{"formula": "orthorhombic Ba₄OZn", "sg": "Cmcm, no. 63", "xc": "r²SCAN", "magnitude of CQ(O) [MHz]": 0.243, "highest zero-field quadrupole resonance frequency of the O nuclei [MHz]": 0.067}
{"formula": "BaAg2VS4", "sg": "I222", "xc": "r²SCAN", "44 component of the elastic stiffness tensor in Voigt notation [GPa]": 12.5, "55 component of the elastic stiffness tensor in Voigt notation [GPa]": 12.9, "66 component of the elastic stiffness tensor in Voigt notation [GPa]": 20.3}
{"formula": "trigonal CdCl₆IrK", "sg": "P312, no. 149", "xc": "r2SCAN+rVV10", "electric field gradient (EFG) Vzz at potassium nuclei [×10²¹ V/m²]": -1.14, "η of the EFG at K": 0.00, "magnitude of CQ(K) [MHz]": 1.66, "highest zero-field quadrupole resonance frequency of the K nuclei [MHz]": 0.831, "electric field gradient (EFG) Vzz at cadmium nuclei [×10²¹ V/m²]": 3.73, "η of the EFG at Cd": 0.00}
{"formula": "Ca2Sn3Bi3", "sg": "P-62m", "case": "119Sn Mössbauer spectrum", "xc": "r2SCAN+rVV10", "tin isomer shift referenced to SnO₂ or CaSnO₃ [mm/s]": 2.72, "Mössbauer quadrupole splitting of tin [mm/s]": 0.75, "electric field gradient (EFG) Vzz at tin nuclei [×10²¹ V/m²]": -8.79, "η of the EFG at Sn": 0.44}